Computed values

With PBE+D4, we obtain for Ga7P4Sb3 in Cm, no. 8 (ordering with Cm symmetry, 57% of pairs unlike) (remark: doubtful: it includes the strain energy of another functional's geometry) a configurational energy relative to the ordered Cm structure containing 52% unlike pairs of -7.646 meV per atom.